the reaction 5 MoCl4(g) + 29/3 SiH3CH3(g) → Mo5Si3(s) + 20/3 SiCl3CH3(g) + 13 H2(g) + 3 CH4(g)
functional: ωB97M(2) with measured sublimation enthalpies and rev-vdW-DF2's formation energy of the solid
remark: the same calculation in ωB97M-V missed its lab check
ΔH_rxn(298 K): -23.45 eV

reaction Ti(CH3)2Cp2(g) + 2 SiHCl3(g) + 6 H2(g) → TiSi2(s) + 6 C2H4(g) + 6 HCl(g)
functional: ωB97M(2) with measured sublimation enthalpies and rev-vdW-DF2's formation energy of the solid
remark: the same calculation in ωB97M-V missed its lab check
ΔH_rxn(298 K): 5.45 eV

the reaction WCl5(g) + 5/2 HCHO(g) → W(s) + 5/2 CO(g) + 5 HCl(g)
functional: ωB97M(2) with measured sublimation enthalpies
remark: the same calculation in ωB97M-V missed its lab check
ΔH_rxn(298 K): 0.24 eV

reaction NiCp2(g) → Ni(s) + 5/3 C6H6(g)
functional: ωB97M(2) with measured sublimation enthalpies
remark: the same calculation in ωB97M-V missed its lab check
ΔH_rxn(298 K): -1.20 eV

reaction 1/2 [Cu(iPr-amd)]2(g) + 1/2 Al(CH3)3(g) → Cu(s) + 1/2 Al(iPr-amd)(CH3)2(g) + 1/2 HiPr-amd(g) + 1/4 C2H4(g), HiPr-amd: N,N'-diisopropylacetamidine, iPr-amd: N,N'-diisopropylacetamidinate
functional: ωB97M-V with measured sublimation enthalpies
remark: this method missed its lab check
ΔH_rxn(298 K): -1.08 eV

the reaction Rh(MeCp)(chd)(g) + 3 N2H4(g) → Rh(s) + C6H6(g) + 6 HCN(g) + 15/2 H2(g), chd: 1,3-cyclohexadiene
functional: CCSD(T) with measured sublimation enthalpies
ΔH_rxn(298 K): 3.94 eV

the reaction Ru(dmpd)2(g) + 7/9 O3(g) → Ru(s) + 11/6 Hdmpd(g) + 7/6 CO2(g), Hdmpd: 2,4-dimethyl-1,3-pentadiene, dmpd: 2,4-dimethylpentadienyl
functional: CCSD(T) with measured sublimation enthalpies
ΔH_rxn(298 K): -6.91 eV